{"formula": "Ta4CuAgGa2", "sg": "Pm", "xc": "DFT (r2SCAN)", "average of the 14 shortest interatomic distances from the Ta site [angstrom]": 2.997}
{"formula": "TaRh2Al5", "sg": "Cm", "xc": "DFT (r2SCAN)", "average of the 14 shortest interatomic distances from the Ta site [angstrom]": 2.906}